* baddeleyite-type TiO2 in P21/c: r2SCAN meta-GGA average Ti-site bond length (7 nearest neighbors) 2.027 angstrom